Compound & Symmetry & System & Theory & Remark & Result \\
\hline
Co2Fe & C2/c & +2.4% uniaxial strain along [010], other dimensions held & EAM (force field) & - & min. optical phonon freq. at Γ (imag. as negative) 119.2 1/cm \\
tetragonal Mg$_2$CdZn$_2$Se$_5$ & I$\bar{4}$m2 & - & GGA-PBEsol & - & harmonic mean of the directional hole effective masses 0.324 mₑ; Hill-averaged shear modulus G$_H$ 18.90 GPa; modulus of elasticity (Hill average) 50.82 GPa; elastic modulus C$_{11}$ 86.67 GPa; elastic modulus C$_{12}$ 29.55 GPa \\
tetragonal MnBeGeSiAs$_4$ & I$\bar{4}$ & - & r2SCAN meta-GGA & - & cell volume per atom 21.2 Å³/atom \\
cubic TaRuP & F$\bar{4}$3m & - & PET-OMat-S (machine-learned potential) & without LO-TO splitting & maximum zone-center phonon frequency (no LO-TO splitting) 256 1/cm \\
orthorhombic Cu$_2$ZnSiS$_2$Se$_2$ & Fmm2 & - & GGA-PBEsol & - & bulk modulus B$_0$ 82 GPa \\
delafossite YCuO$_2$ & R$\bar{3}$m & under biaxial strain of +2.4% in the (0001) plane & WC & - & calculated minimum direct band gap 2.654 eV \\
rhombohedral TaZrMoP$_3$ & R3 & - & DFT-LDA & doubtful: it includes the strain energy of another functional's geometry & formation energy -1.02 eV per atom \\
Ba2Ca2SiGeSe8 & Pm & - & GGA-PBEsol & - & average electron effective mass 0.60 mₑ \\